crystal & space group & method & formation energy [eV per atom] & measured \\
\hline
Zr3W2Ga3B & P63/mcm & r2SCAN & -0.5 & - \\
germanium selenide & R$\bar{3}$m & r2SCAN+rVV10 & -0.2 & GeSe (Pnma): formation enthalpy = -50.3 kJ/mol (298.15 K, fluorine combustion calorimetry) \\